DFT results

F-modified H-Si(111) (originally one H on each top Si, 2.6 F/nm² in place of H), recoil ejection of F from the surface, F recoil perpendicular to and away from the surface, outermost site, 1 F–Si surface bond, cell area 1.15 nm², 0 K by r2SCAN+rVV10 on r2SCAN geometries (remark: the same calculation in r2SCAN missed its lab check on differences between elements' cohesive energies) => frozen-geometry removal energy E_rem of neutral F 5.85 eV